the reaction Al(MeCp)Cl* → Al(MeCp)* + Cl* on Al-terminated D023-ZrAl3(110)
functional: rev-vdW-DF2
remark: this method missed its lab check
activation barrier from the adsorbed reactant: 0.16 eV

SiH3CH3* → SiH2CH3* + H* on Si-terminated C54-TiSi2(111) with 5.9 I/nm² preadsorbed, surface cell area 1.36 nm²
functional: RPBE//rev-vdW-DF2
remark: the layer has a lower arrangement that the search missed; the layer rearranges into a higher form than its reference, and a lower one may exist; the reactant is unbound in this method, so this means little
activation barrier from the adsorbed reactant: 1.17 eV

adsorbed CF2CCHCCF → adsorbed CCCHCCF2 + adsorbed F on θ-CuAl2(101) with Al/Cu termination
functional: rev-vdW-DF2
remark: this method missed its lab check; the surface itself rearranges
activation barrier from the adsorbed reactant: 0.61 eV
energy of the transition state relative to the gas-phase reactant: -3.21 eV

the reaction SiH3SiH2SiH2* → SiH3SiH2* + SiH2* on Ni/Si-terminated NiSi(010) (axes b < a < c)
functional: optB88-vdW//rev-vdW-DF2
remark: the same calculation in rev-vdW-DF2 missed its lab check; an adsorbate has partly split; the barrier may be far too high, as the path may not begin at the reactant's lowest pose
activation barrier from the adsorbed reactant: 0.81 eV

the reaction SiH3CH3* → CH3* + SiH3* on Si-terminated MnP-type RhSi(011) (axes b < a < c) precovered with 10.1 F per nm², 1.58 nm² cell
functional: RPBE//rev-vdW-DF2
remark: the surface itself rearranges; the layer rearranges into a lower form than its reference; the layer has a lower arrangement that the search missed; the saddle has no imaginary mode on a rigid slab; counts from the reactant's rearranged layer; the top may be too high, as its layer is in a higher form than the reactant's; may include a further rebuilding of the surface; the reactant is unbound in this method, so this means little
activation barrier from the adsorbed reactant: 1.97 eV

Ir(CH2CHCH2)2(CH2CHCH)(ads) → Ir(CH2CHCH2)2(ads) + CH2CHCH(ads) on Ir(100)
functional: rev-vdW-DF2
remark: this method missed its lab check
activation barrier from the adsorbed reactant: 0.34 eV

reaction Si3H8* → SiH3SiHSiH3* + H* on Si-terminated PtSi(011) (axes b < a < c) precovered with 3.8 CH3 per nm², surface cell area 1.58 nm²
functional: rev-vdW-DF2
remark: this method missed its lab check on clean surfaces' barriers
activation barrier from the adsorbed reactant: 0.21 eV
reverse activation barrier from the separately adsorbed products: 1.54 eV
energy of the transition state relative to the gas-phase reactant: -0.32 eV
energy of the transition state less that on the clean surface, both relative to the gas: 0.01 eV

reaction Co(acac)2* → Co(CH3C(O)CHC(CH2)O)(acac)* + H* on Co/Si-terminated CoSi(100) precovered with 1.9 acac per nm², 1.56 nm² cell, acac: acetylacetonate
functional: optB88-vdW//rev-vdW-DF2
remark: the same calculation in rev-vdW-DF2 missed its lab check on clean surfaces' barriers
activation barrier from the adsorbed reactant: 1.17 eV

reaction Hf(NH3)Cp2Cl* → Hf(HCl)(NH2)Cp2* on Hf/N-terminated HfN(100)
functional: RPBE//rev-vdW-DF2
remark: only an estimate, as no saddle converged; a reactant or product has no intact minimum
activation barrier from the adsorbed reactant: 2.18 eV

Cl ligand loss on Al/Ru-terminated RuAl(110) (Al(CH3CH(CH2)CH3)Cl2* → Al(CH3CH(CH2)CH3)Cl* + Cl*)
functional: r2SCAN+rVV10//rev-vdW-DF2
remark: the same calculation in rev-vdW-DF2 missed its lab check; the slab's lower magnetic state isn't used
activation barrier from the adsorbed reactant: 0.24 eV
energy of the transition state relative to the gas-phase reactant: -2.65 eV

reaction Ru(tmm)(CO)3* → Ru(CH2C(CH)CH2)(CO)3* + H* on Ru(10-15) precovered with 8.9 NH per nm², 1.69 nm² cell, tmm: trimethylenemethane
functional: rev-vdW-DF2
remark: this method missed its lab check on clean surfaces' barriers
activation barrier from the adsorbed reactant: 1.10 eV
energy of the transition state relative to the gas-phase reactant: -0.86 eV
energy of the transition state less that on the clean surface, both relative to the gas: 3.20 eV

elementary step *MoH2 → *MoH + *H on tetragonal-phase MoSi2(110) with mixed Mo/Si termination
functional: RPBE//rev-vdW-DF2
activation barrier from the adsorbed reactant: 0.97 eV

H-transfer step from adsorbed CH3NCH2 to the Ni(111) surface, CH3NCH2* → CH3NCH* + H*
functional: RPBE//rev-vdW-DF2
activation barrier from the adsorbed reactant: 0.31 eV
energy of the transition state relative to the gas-phase reactant: 0.05 eV

the reaction CC(O)CHCO* → OCCHCO* + C* on Rh(100)
functional: RPBE//rev-vdW-DF2
activation barrier from the adsorbed reactant: 0.90 eV

reaction Ti(CH2)(CH3)Cp2* → Ti(CH3)Cp2* + CH2* on N/Ti-terminated TiN(100)
functional: r2SCAN+rVV10//rev-vdW-DF2
remark: the same calculation in rev-vdW-DF2 missed its lab check; the barrier may be too low, as DFT didn't follow the whole path
activation barrier from the adsorbed reactant: 1.20 eV

the reaction Mo(CH2CHCH2)Cp(CO)2* → Mo(CH2CHCH2)(CO)2* + (Cp)* on Mo(321) precovered with 1.8 (Cp) per nm², 1.67 nm² cell
functional: rev-vdW-DF2
remark: this method missed its lab check on clean surfaces' barriers; an adsorbate's ring lies on the surface, and has nearly left its metal; it may split as it lands; the barrier may be far too high, as the path may not begin at the reactant's lowest pose; a lower path, on which other bonds change too, may exist; only an estimate, as no saddle converged
activation barrier from the adsorbed reactant: 4.81 eV